Computed values

- cubic CdSe(110)/tetragonal CdSnAs₂(110) heterojunction: r²SCAN+rVV10 with dielectric-dependent hybrid r²SCAN band edges (remark: not checked against measurements) ΔE_v (film relative to the substrate) -1.03 eV, ΔE_c (film relative to the substrate) 0.53 eV
- a-ZrO₂/Ru interface: r2SCAN meta-GGA (remark: a learned potential made the glass) work function Φ of the detached electrode 4.563 eV, unrelaxed interfacial separation energy per unit area 2.042 J m⁻²